Task: estimate the PBEsol result for the (100) surface of EuCuOSe [P4/nmm] (7.8 Å film).
Answer: work function φ 4.5 eV

Task: estimate the HSE06 result for the SrPdP(0 0 1) surface [P2<sub>1</sub>3, cubic] (6.4 Å thick film).
Answer: work function φ 3.8 eV

Q: What does optB88-vdW give for the (11-20) surface of Ti2PtAgAl2 [P-6m2] (6.6 Å film)?
A: The work function φ is 4.7 eV.

Task: estimate the r²SCAN result for the MoFePtNi(1 0 0) surface [I-4m2, tetragonal] (3.6 Å thick film) (remark: doubtful).
Answer: work function φ 4.7 eV

Task: estimate the r²SCAN result for the Nb<sub>4</sub>SnC<sub>2</sub>P(11-20) surface [P-6m2, hexagonal] (4.9 Å thick film).
Answer: work function φ 3.9 eV

Task: estimate the TASK result for the (110) surface of RhPt3 [P4/mmm] (5.8 Å film).
Answer: work function φ 5.3 eV

Task: estimate the N12 result for the HfZr<sub>2</sub>MoC<sub>4</sub>(11-20) surface [R3m, rhombohedral] (4.8 Å thick film).
Answer: work function φ 3.3 eV

Q: What does optB88-vdW give for the Hf<sub>2</sub>N(0 1 0) surface [Pnnm, orthorhombic] (8.2 Å thick film)?
A: The work function φ is 3.6 eV.

Q: What does PBEsol give for the Cu<sub>2</sub>In(0 0 1) surface [Cmcm, orthorhombic] (8.5 Å thick film)?
A: The work function φ is 4.5 eV.

Task: estimate the SG4 result for the MgYPd<sub>4</sub>Sn<sub>2</sub>(11-20) surface [R-3m, rhombohedral] (11.5 Å thick film).
Answer: work function φ 3.8 eV

Q: What does PBEsol give for the Rh<sub>8</sub>Ni(1 1 0) surface [I4/mmm, tetragonal] (11.3 Å thick film)?
A: The work function φ is 5.2 eV.

Q: What does vdW-DF3-opt2 give for the Sc<sub>3</sub>AgAl<sub>3</sub>Ge<sub>2</sub>(10-10) surface [P-62m, hexagonal] (5.8 Å thick film)?
A: The work function φ is 3.6 eV.

Task: estimate the HISS result for a (100) slab of MgHf<sub>2</sub>Ni<sub>2</sub> (≈7-Å-thick layer with the outermost Hf substituted by Sc, indices in the ordered crystal's lattice basis).
Answer: work function φ 3.6 eV

Q: What does r²SCAN give for a (001) slab of ZnInGa (≈12-Å-thick layer with the outermost Ga substituted by Al, indices in the ordered crystal's lattice basis) (remark: doubtful)?
A: The work function φ is 3.8 eV.

Task: estimate the HSE06 result for the Co<sub>4</sub>Ni(0 1 0) surface [Immm, orthorhombic] (7.0 Å thick film) (remark: doubtful: the cells may be in different spin or electronic states, so their differences needn't come from the stated change).
Answer: work function φ 4.0 eV

Q: What does LDA give for the Hf<sub>2</sub>InB<sub>2</sub>(1 1 0) surface [Cmmm, orthorhombic] (12.1 Å thick film)?
A: The work function φ is 3.9 eV.